DFT results

## BiSbSr2Zn (Pmmn)
r2SCAN results
remark: without LO-TO splitting
highest-frequency Γ mode without LO–TO splitting: 201 cm-1

## AgCMnSc2 (P4/mmm)
r2SCAN results
formation energy per atom: -0.47 eV atom⁻¹

## AuLaS2 (Pnnm)
r2SCAN results
volume: 25.7 Å3/atom

## ZrPtPdZn (I-4m2)
r2SCAN results
ρ: 11.80 g/cm³
average nearest-neighbour interatomic distance: 2.808 angstrom
lattice parameter a: 4.100 angstrom
unit cell dimension c: 7.673 angstrom
⟨d_NN⟩ (Zr site, 12-fold coordination): 2.838 angstrom

## Gd3OSc (Pm-3m), under an applied pressure of 4.5 GPa
PBEsol results
remark: not the ground state; without LO-TO splitting
highest-frequency Γ mode without LO–TO splitting: 371 cm-1

## KLaRbS2Te2Y (P2/m)
PBEsol results
remark: doubtful
electron effective mass m*: 0.44 m0

## ordered AlAs0.5Sb0.5 (P3m1), +1% biaxial (0001) strain at constant perpendicular cell length
PBEsol+D3 results
calculated smallest direct gap: 0.256 eV

## AgInNi (F-43m)
r2SCAN results
formation energy per atom: 0.11 eV atom⁻¹